{"compound": "theta-Al₂O₃", "system": "vacancy–nitrogen defect pair (V_{Al}–N_{O}), charge -2, spin 1, on the Al site with 4 O at a mean 1.77 Å and the O site with 3 Al at a mean 1.83 Å, about Cs symmetry, nucleus: Al with 6 O at 1.81 to 2.08 Å, part of the defect, 6.33 Å from the atom with the most spin", "method": "HSE", "quadrupole coupling constant CQ(²⁷Al) [MHz]": -11.8, "EFG asymmetry (Vxx − Vyy)/Vzz": 0.53, "spin density integrated over the atom's Voronoi cell [electrons]": 0.000}
{"compound": "the reactant complex of the gas-phase protolysis HfCl4 + CH3CH(CH3)OH → Hf(CH3CH(CH3)O)Cl3 + HCl", "system": "singlet", "method": "r2SCAN-D4//ωB97X-D3(BJ)", "remark": "not checked against measurements", "relative enthalpy at 298 K (vs. separated reactants) [kJ mol⁻¹]": -87.2}
{"compound": "surface reaction CH₃CH₂C* → CH₃CHC* + H* over η2-CuAl(001) (Al/Cu termination, b < c < a setting)", "method": "RPBE//rev-vdW-DF2", "reaction barrier measured from the adsorbed reactant [eV]": 1.20}
{"compound": "As1 Nb1", "space_group": "I4₁md", "system": "free-standing 1.13 nm thick (112) film, thickness: 10 atomic layers, non-equivalent faces, top termination: Nb, top-side adsorbate: Cl (ordered, 3.2 atoms/nm²), T = 300 K, J ∥ [11̄0]", "method": "r²SCAN", "remark": "not checked against measurements; magnetic here, unlike the bulk, perhaps spuriously; functionals differ widely on its moments; very sensitive to the Fermi level", "G_ball/W (ΔEF = -0.2 eV) [G₀/nm]": 1.71, "G_ball/W (ΔEF = -0.1 eV) [G₀/nm]": 0.981, "G_ball/W (ΔEF = +0.1 eV) [G₀/nm]": 1.65, "G_ball/W (ΔEF = +0.2 eV) [G₀/nm]": 2.91}
{"compound": "amorphous indium-gallium oxide (1:5 In:Ga)", "system": "H atom (of a hydroxyl; nearest O at 0.993 and 1.66 Å; its O has Ga at 1.88 Å (which has 5 O), Ga at 1.95 Å (4 O); H at 2.00 Å) at an O vacancy with two H 4.0 and 5.8 Å away (charge +2; as one H on metal and a hydroxyl; the missing O was bonded to 3 Ga; the metals nearest to the vacant site are Ga at 2.1 Å, Ga at 2.2 Å, Ga at 2.6 Å, Ga at 2.8 Å and Ga at 3.0 Å)", "method": "LAK on r2SCAN geometries", "remark": "such values missed their lab check, which had only other elements; a learned potential made the glass; includes a lasting rearrangement of the glass", "nuclear quadrupole coupling constant C_Q of ²H [MHz]": 0.199, "electric-field-gradient (EFG) asymmetry η": 0.02}
{"compound": "O vacancy in the vicinity of the a-SiO₂/a-Al₂O₃ interface", "system": "5.2 Å into the amorphous Al2O3 from interface 1, total charge 0, reaction: among the atoms of the O vacancy + H2, a step that breaks Al-O, Al-H, Al-H, Al-O, Al-H and Al-O and forms Al-O, Al-O, Al-O and Al-H", "method": "HSE", "remark": "one path at one site in one model; the products have a lower arrangement; the end differs between HSE06 and r2SCAN; not checked against measurements", "total-energy change from initial to final state [eV]": 0.21}
{"compound": "Ge(111) capped by a monolayer of F, one on each topmost Ge", "system": "etch step (*Ge)3GeF + HCl(g) → (*Ge)2GeClF + *GeH (HCl breaking the Ge-Ge back bond), 1.25 nm² surface cell", "method": "RPBE//r2SCAN+rVV10", "remark": "not checked against measurements", "adsorption energy of the reactant in the initial state, negative when bound [eV]": 0.23, "energy change from the separated reactants to the product [eV]": 0.93}
{"compound": "Ga-substituted polar orthorhombic ZrO₂ with Ga on 6.25% of cation sites and 1.56% of the O sites vacant to compensate it", "system": "ε = -1% (biaxial), (111) film, Zr₃₀Ga₂O₆₃ SQS supercell, uniform P reversal, oxygen moving across the cation planes via a Pbcm structure", "method": "DFT-LDA", "remark": "the same calculation in r2SCAN+rVV10 missed its lab check; the polar phase is strongly distorted; real films switch at far lower fields", "intrinsic coercive field from the maximum slope of the switching path, forward [MV/cm]": 14.9, "intrinsic coercive field from the maximum slope of the switching path, backward [MV/cm]": 13.5}
{"compound": "Al1 Rh1", "space_group": "Pm3̄m", "system": "Ar trapped at a vacancy of Rh, 8 Al and 6 Rh around the argon atom", "method": "r²SCAN", "Bader charge on Ar [e]": -0.40, "Bader atomic volume of argon [Å^3]": 15.2}
{"compound": "monoclinic ZrO2", "space_group": "P21/c", "system": "Sc on Zr's site next to Ta on Zr's site, in its lowest form at each charge", "method": "r²SCAN", "remark": "not checked against measurements", "V_rel (q = -1, EF = VBM) [Å^3]": -2.2, "relaxation volume ΔV_rel of the -1 charge state, Fermi energy at the conduction band edge [Å^3]": -2.3}
{"compound": "amorphous gallium-zinc oxide (1:1 Ga:Zn)", "system": "O atom (bonded to 2 Ga at 1.77 to 1.78 Å), quenched structure 8, no defects", "method": "HSE06 on r2SCAN geometries", "remark": "such values missed their lab check; a learned potential made the glass", "oxygen-17 quadrupolar coupling C_Q [MHz]": -6.56}
{"compound": "the reaction SiH3CH3* → CH3* + SiH3* on Si-terminated CoSi2(111) precovered with 2.7 Me-amd per nm²", "system": "1.49 nm² cell, Me-amd: N,N'-dimethylacetamidinate", "method": "optB88-vdW//rev-vdW-DF2", "remark": "the same calculation in rev-vdW-DF2 missed its lab check on clean surfaces' barriers; the layer rearranges into a lower form than its reference; the layer has a lower arrangement that the search missed; counts from the reactant's rearranged layer; the top may be too high, as its layer is in a higher form than the reactant's; the barrier may be too low, as DFT didn't follow the whole path", "reaction barrier measured from the adsorbed reactant [eV]": 2.24}
{"compound": "germanium vacancy (V_Ge) near the interface of SiO₂ with (001)-oriented Si₀.₇₅Ge₀.₂₅ biaxially strained to match silicon", "system": "d_int = 4.7 Å in Si₀.₇₅Ge₀.₂₅ (interface #2), 1NN shell: 1 Ge, 3 Si", "method": "r²SCAN", "remark": "one site in one model; a nearby site is lower; a lower state of another sort isn't counted; the defect moves or rebonds away from this site; not converged with the cell's size; the same calculation in HSE06 missed its lab check", "effective Hubbard correlation energy U of the defect at charge 0 [eV]": 0.25, "effective Hubbard correlation energy U of the defect at charge -1 [eV]": 0.52}
{"compound": "gaseous CdH", "system": "name: cadmium monohydride", "method": "binary-encounter-Bethe (BEB) theory on G0W0 levels//ωB97X-D3(BJ)", "remark": "not checked against measurements", "electron-impact total ionization cross section (TICS) at 8 eV [Å²]": 0.110, "electron-impact total ionization cross section (TICS) at 10 eV [Å²]": 0.521, "electron-impact total ionization cross section (TICS) at 12 eV [Å²]": 1.02, "electron-impact total ionization cross section (TICS) at 15 eV [Å²]": 1.81, "electron-impact total ionization cross section (TICS) at 20 eV [Å²]": 2.86, "electron-impact total ionization cross section (TICS) at 30 eV [Å²]": 4.37}
{"compound": "MgAl₂O₄ spinel", "system": "substitutional gadolinium impurity at the aluminum site (Gd_{Al})", "method": "DD-RSH-CAM", "remark": "this charge state isn't settled", "Gd–O nearest-neighbour bond length for charge +2 [angstrom]": 2.11, "Gd displacement from the ideal lattice site, charge state +2 [angstrom]": 0.40}
{"compound": "bare W(110) slab", "system": "Sn atom (bonded to 4 N, and to 3 W of the surface) of intact adsorbed Sn(NMe2)4, coverage = 0.88/nm2", "method": "RPBE ΔSCF on r2SCAN+rVV10 geometries", "remark": "its lab check passed, but had no case like this; its calibration, in a metal, may not carry over; at best metastable, as a reacted form is lower", "Sn 3d5/2 core-level binding energy relative to EF (calibrated against one experimental peak) [eV]": 485.44}